Computed values

CeNi in Pm-3m by DFT (r2SCAN) (remark: without LO-TO splitting) => top optical phonon 107 cm-1
LuZn2 intermetallic in P6/mmm by DFT (LDA) => density of states within about 0.2 eV of the Fermi level 0.623 states/eV per atom, mean Fermi velocity 5.611 10⁵ m/s
Hg2PbS2Se in C2 by hybrid DFT (HSE06) => computed band gap 1.84 eV
Cd2HgSe3 in P3m1 by DFT (r2SCAN) => computed band gap 0.28 eV
AsSe2 in P-3m1 by HSE12s => computed band gap 0.00 eV
C18H12N4 in P-1, at 2 GPa by DD-r2SCANH => computed band gap 2.62 eV
ScAgZn6 intermetallic in Amm2 by PET-OMat-S (machine-learned potential) => shear modulus (Hill average) 14.74 GPa, Young's modulus (Hill average) 41.45 GPa, highest zone-centre vibration of the computed cell 256.3 cm⁻¹, energy relative to the P4/mmm order 29.35 meV/atom, Poisson's ratio (Hill average) 0.406, longitudinal speed of sound in a polycrystal 3.667 km/s
C2H6Zn in P21/c, at 3 GPa by r2SCAN+D4 (remark: doubtful) => hole mass (harmonic mean over directions) 1.659 m_e